First-principles data

[r2SCAN meta-GGA] Σ11 (441)/(-2-25)[1-10] asymmetric tilt grain boundary in fcc Ir: shortest Ir-Ir distance = 2.45 Å